{"formula": "Tb₄Fe₂₉Si₅", "sg": "C2/m", "xc": "r2SCAN meta-GGA", "volumetric mass density [g/cm^3]": 7.76, "E_hull (compound itself excluded from the hull) [meV per atom]": 69, "Fermi-level density of states [per eV per atom]": 0.75}
{"formula": "lanthanum zirconium oxide (La₂Zr₂O₇)", "sg": "Fd-3m", "lab value": "density 6.05 g/cm³ (pyrochlore, ceramic, theoretical X-ray density, XRD lattice constant)", "xc": "r2SCAN meta-GGA", "volumetric mass density [g/cm^3]": 6.01, "E_hull (compound itself excluded from the hull) [meV per atom]": -57, "cohesive energy E_c [eV/atom]": 7.36}
{"formula": "BaSr₂(PO₄)₂", "sg": "R-3m", "xc": "r2SCAN meta-GGA", "volumetric mass density [g/cm^3]": 4.81, "E_hull (compound itself excluded from the hull) [meV per atom]": 13, "cohesive energy E_c [eV/atom]": 5.85}
{"formula": "bixbyite gadolinium(III) oxide", "lab value": "density 7.407 g/cm³ (291 K, pycnometry)", "xc": "r2SCAN meta-GGA", "volumetric mass density [g/cm^3]": 7.64, "cohesive energy E_c [eV/atom]": 7.03}
{"formula": "Ta₃Pd₂", "sg": "I4/mmm", "xc": "r2SCAN+rVV10", "volumetric mass density [g/cm^3]": 15.18, "E_hull (compound itself excluded from the hull) [meV per atom]": 2, "cohesive energy E_c [eV/atom]": 7.09, "Fermi-level density of states [per eV per atom]": 0.66}
{"formula": "MnRhZn6", "sg": "P4/mmm", "xc": "r2SCAN meta-GGA", "volumetric mass density [g/cm^3]": 8.39, "E_hull (compound itself excluded from the hull) [meV per atom]": 4, "cohesive energy E_c [eV/atom]": 2.43, "Fermi-level density of states [per eV per atom]": 0.24}
{"formula": "Mg₃Os₂P₂", "sg": "C2/m", "xc": "r2SCAN meta-GGA", "volumetric mass density [g/cm^3]": 7.39, "cohesive energy E_c [eV/atom]": 4.28, "Fermi-level density of states [per eV per atom]": 0.314}
{"formula": "BaAlBO₄", "sg": "Cm", "xc": "r2SCAN meta-GGA", "volumetric mass density [g/cm^3]": 4.19, "E_hull (compound itself excluded from the hull) [meV per atom]": 25, "cohesive energy E_c [eV/atom]": 6.40}
{"formula": "Cu₂GeTeS₂", "sg": "Imm2", "xc": "r2SCAN+rVV10", "volumetric mass density [g/cm^3]": 5.27, "E_hull (compound itself excluded from the hull) [meV per atom]": 25, "cohesive energy E_c [eV/atom]": 3.79}
{"formula": "Ba₂GeAs₂", "sg": "P2₁/c", "xc": "r2SCAN meta-GGA", "volumetric mass density [g/cm^3]": 5.19, "E_hull (compound itself excluded from the hull) [meV per atom]": -16, "cohesive energy E_c [eV/atom]": 3.84}
{"formula": "Sr₂Ir₂Sn", "sg": "Immm", "xc": "r2SCAN+rVV10", "volumetric mass density [g/cm^3]": 9.30, "E_hull (compound itself excluded from the hull) [meV per atom]": 66, "cohesive energy E_c [eV/atom]": 4.98, "Fermi-level density of states [per eV per atom]": 0.56}
{"formula": "ScNiAl₂", "sg": "Cmcm", "xc": "DFT (PBEsol)", "volumetric mass density [g/cm^3]": 4.20, "E_hull (compound itself excluded from the hull) [meV per atom]": -47, "Fermi-level density of states [per eV per atom]": 0.44}
{"formula": "InAlN₂", "sg": "Pna2₁", "xc": "r2SCAN+rVV10", "volumetric mass density [g/cm^3]": 5.57, "E_hull (compound itself excluded from the hull) [meV per atom]": 10, "cohesive energy E_c [eV/atom]": 4.90}
{"formula": "Ag₂HgSnTe₄", "sg": "I-42m", "xc": "r2SCAN meta-GGA", "volumetric mass density [g/cm^3]": 6.38, "E_hull (compound itself excluded from the hull) [meV per atom]": -9, "cohesive energy E_c [eV/atom]": 2.50}
{"formula": "Ir3Au", "sg": "R-3m", "xc": "r2SCAN meta-GGA", "volumetric mass density [g/cm^3]": 21.46, "E_hull (compound itself excluded from the hull) [meV per atom]": 175, "cohesive energy E_c [eV/atom]": 6.02, "Fermi-level density of states [per eV per atom]": 0.87}
{"formula": "Pb₂Bi₂Se₅", "sg": "P-3m1", "xc": "vdW-DF-cx", "volumetric mass density [g/cm^3]": 7.96, "E_hull (compound itself excluded from the hull) [meV per atom]": 2}
{"formula": "half-Heusler ScPtBi", "xc": "r2SCAN meta-GGA", "volumetric mass density [g/cm^3]": 10.92, "E_hull (compound itself excluded from the hull) [meV per atom]": -164, "cohesive energy E_c [eV/atom]": 5.04, "Fermi-level density of states [per eV per atom]": 0.01}
{"formula": "sinoite (disilicon dinitride oxide)", "lab value": "density 2.84 g/cm³ (sinoite)", "xc": "optB86b-vdW", "volumetric mass density [g/cm^3]": 2.78, "E_hull (compound itself excluded from the hull) [meV per atom]": -12}
{"formula": "MgPd₃Sn", "sg": "Cmcm", "xc": "r2SCAN meta-GGA", "volumetric mass density [g/cm^3]": 9.43, "E_hull (compound itself excluded from the hull) [meV per atom]": 35, "cohesive energy E_c [eV/atom]": 4.05, "Fermi-level density of states [per eV per atom]": 0.31}
{"formula": "Hf₃GeN₂", "sg": "P6₃/mmc", "xc": "r2SCAN meta-GGA", "volumetric mass density [g/cm^3]": 12.66, "E_hull (compound itself excluded from the hull) [meV per atom]": 97, "cohesive energy E_c [eV/atom]": 6.84, "Fermi-level density of states [per eV per atom]": 0.28}
{"formula": "Ti₃Nb₂Mo", "sg": "C2/m", "xc": "r2SCAN meta-GGA", "volumetric mass density [g/cm^3]": 6.90, "E_hull (compound itself excluded from the hull) [meV per atom]": 27, "cohesive energy E_c [eV/atom]": 5.45, "Fermi-level density of states [per eV per atom]": 1.21}
{"formula": "Ba₅Nb₂O₉(O₂)", "sg": "C2/c", "xc": "r2SCAN+rVV10", "volumetric mass density [g/cm^3]": 6.07, "E_hull (compound itself excluded from the hull) [meV per atom]": -8, "cohesive energy E_c [eV/atom]": 6.15}
{"formula": "AgCuHgSiSe₄", "sg": "I-4", "xc": "r2SCAN meta-GGA", "volumetric mass density [g/cm^3]": 6.18, "E_hull (compound itself excluded from the hull) [meV per atom]": 8, "cohesive energy E_c [eV/atom]": 3.08}
{"formula": "NaGe₃P₃", "sg": "Pmc2₁", "xc": "r2SCAN meta-GGA", "volumetric mass density [g/cm^3]": 3.48, "E_hull (compound itself excluded from the hull) [meV per atom]": -20, "cohesive energy E_c [eV/atom]": 3.49}
{"formula": "Sc₄SeS₅", "sg": "Cm", "xc": "r2SCAN meta-GGA", "volumetric mass density [g/cm^3]": 3.20, "E_hull (compound itself excluded from the hull) [meV per atom]": 4, "cohesive energy E_c [eV/atom]": 5.48}
{"formula": "NdScGe", "sg": "I4/mmm", "xc": "r2SCAN+rVV10", "volumetric mass density [g/cm^3]": 5.90, "E_hull (compound itself excluded from the hull) [meV per atom]": -47, "Fermi-level density of states [per eV per atom]": 0.49}
{"formula": "LuPtSi", "sg": "Pnma", "xc": "r2SCAN meta-GGA", "volumetric mass density [g/cm^3]": 12.44, "E_hull (compound itself excluded from the hull) [meV per atom]": -43, "cohesive energy E_c [eV/atom]": 6.16, "Fermi-level density of states [per eV per atom]": 0.35}
{"formula": "ZnPt₃O₆", "sg": "Cmmm", "xc": "r2SCAN meta-GGA", "volumetric mass density [g/cm^3]": 11.04, "E_hull (compound itself excluded from the hull) [meV per atom]": -34, "cohesive energy E_c [eV/atom]": 4.38}
{"formula": "metaarsenious acid (HAsO₂)", "sg": "Pna2₁", "xc": "r2SCAN+rVV10", "volumetric mass density [g/cm^3]": 3.63, "E_hull (compound itself excluded from the hull) [meV per atom]": 17, "cohesive energy E_c [eV/atom]": 3.97}
{"formula": "ZnAl2Se4", "sg": "I-4", "lab value": "density 4.37 g/cm³ (direct experimental density, not x-ray)", "xc": "r2SCAN+rVV10", "volumetric mass density [g/cm^3]": 4.35, "E_hull (compound itself excluded from the hull) [meV per atom]": -28, "cohesive energy E_c [eV/atom]": 3.83}
{"formula": "Ti₆Sn₂As", "sg": "P-62m", "xc": "r2SCAN meta-GGA", "volumetric mass density [g/cm^3]": 6.17, "E_hull (compound itself excluded from the hull) [meV per atom]": 1, "cohesive energy E_c [eV/atom]": 4.71, "Fermi-level density of states [per eV per atom]": 0.54}
{"formula": "Sr₂La₂Cr₃MoO₁₂", "sg": "C2/m", "xc": "r2SCAN meta-GGA", "volumetric mass density [g/cm^3]": 6.28, "E_hull (compound itself excluded from the hull) [meV per atom]": 15, "cohesive energy E_c [eV/atom]": 6.05}